orthorhombic WTiB2 [#38], point defect W_Ti^{×}, 28-atom host supercell, chemical potentials taken from the elemental phases; DFT-PBEsol; defect formation energy: 1.3 eV
CsBeF3 [P212121], (001) surface, 19.4 Å film; DFT-PBEsol; electron affinity: 0.7 eV